DFT results

When the B4 Lu1 W1 (211) surface [Pbam] is calculated with r²SCAN, the surface energy is 2.48 J/m².
When Li5NbO5 [C2/m] is calculated with r²SCAN, the density is 3.24 g/cm³, the energy above competing phases is 10 meV/atom and the cohesive energy is 5.05 eV/atom.